First-principles data

[HSE06] Pb₃SnS₄(101̄0) surface (No. 166), thickness t = 6.0 Å: surface energy = 0.31 J/m²
[HISS] CaRuGa2 (Pnma), (010) surface, 10.2 Å film (remark: doubtful: it includes the strain energy of another functional's geometry): surface energy = 1.16 J/m²
[r2SCAN+SOC] Ga₄N₃P(112̄0) surface (No. 160), thickness t = 8.3 Å (remark: doubtful: it includes the strain energy of another functional's geometry): surface energy = 0.92 J/m²
[BEEF-vdW] Ca2Sn2AsP (P4mm), (110) surface, 11.8 Å film (remark: doubtful: it includes the strain energy of another functional's geometry): surface energy = 0.45 J/m²